According to r2SCAN+SOC, W incorporated on the Zr sublattice (W_Zr) (site 2 of 2) in zirconium tantalum carbide Zr₃Ta₂C₅ in C2/m (substituted fraction x = 1/9) (remark: doubtful: it includes the strain energy of another functional's geometry) has an energy of substitution of 2.8 eV. According to DFT (PBEsol), the (100) face of lead cadmium telluride Pb₃CdTe₄ in C2/m (14.6 Å slab) has an E_surf of 0.4 J m-2. At the DFT (PBE) level, L12 MnNi₃ shows a lattice constant a of 3.567 Å, a density ρ of 8.456 g/cc, an avg. NN distance rNN of 2.522 Å and a shortest interatomic distance of 2.522 Å. In the lab, MnNi3 (Pm-3m) shows a = 3.59 Å (L1_2). At the PET-OMat-S (machine-learned potential) level, C1 Ge4 Si1 in Cm shows a θD from the mean sound velocity of 331.5 K. According to PBE+D3(BJ), the (010) face of Ge1 N2 O1 Si1 in Cm (6.0 Å slab) has an E_vac − E_VBM of 6.4 eV. According to DFT (PBEsol), a neutral Nb-site vacancy (V_Nb) in titanium niobium nitride Ti₂NbN₃ in I4/mmm (30-atom host supercell, chemical potentials taken from the elemental phases) has a formation energy E_f of 1.4 eV. At the AM05 level, RhCo intermetallic in R3̄m shows a magnetic moment per atom of 1.1 μB per atom. According to DFT (PBE), the indium gallium aluminum nitride In₂Ga₅AlN₈ in Pm has a lattice constant a of 5.698 Å, a b of 3.290 Å and a c of 10.79 Å. At the DFT (PBE) level, the (112̄0) face of bismuth yttrium oxide BiYO₃ in P3m1 (5.6 Å slab) shows an E_surf of 0.6 J m-2. At the PBEsol+D3(BJ) level, the (112̄0) face of As2 In5 P3 in R3m (4.2 Å slab) shows an EA of 3.5 eV. According to HSE06@PBE, Cl1 Ge2 N1 in Pmn2₁ has a calculated bandgap of 1.3 eV. At the SevenNet-l3i5 (machine-learned potential) level, the (110) face of LiZn intermetallic in Pm3̄m (8.6 Å slab) shows an E_surf of 0.4 J m-2. At the DFT-LDA level, Ga incorporated on the Mg sublattice (Ga_Mg) in magnesium mercury sulfide MgHgS₂ in R3m (substituted fraction x = 1/7) (remark: doubtful) shows a c of 19.54 Å and a ⟨d⟩ from the doped site to its 4 NNs of 2.311 Å. According to DFT (PBE), the tantalum oxide Ta₂O₅ in Pbam has a lattice constant a of 5.783 Å, a b of 12.04 Å, a c of 3.613 Å, a density ρ of 5.832 g/cc, an avg. NN distance rNN of 1.869 Å and an average distance from Ta to its 5 nearest neighbors of 1.937 Å. In the lab, Ta2O5 (orthorhombic) shows a density of 8 g/cm³. According to DFT-LDA, the (100) face of rutile VO₂ in P4₂/mnm (11.3 Å slab) has a N(E) within ~0.2 eV of EF of 0.651 states/eV per atom, a spin polarisation in the vicinity of the Fermi level of 15.07 % and a largest local spin magnetic moment μ_spin of 1.102 μ_B. At the DFT (PBEsol) level, the (112̄0) face of cadmium zinc selenide CdZnSe₂ in R3m (6.2 Å slab) shows an avg. NN distance rNN of 2.449 Å, a slab thickness between the outermost nuclei of 4.635 Å and a shortest interatomic distance of 2.380 Å.